Computed values

At the LDA level, YGaAl2N4 in Pmm2 shows a calculated minimum direct band gap of 2.435 eV.
At the PBEsol+D3 level, monoclinic Ca5SrSb3At3 in Cm (at 6 GPa) shows a calculated minimum direct band gap of 1.079 eV.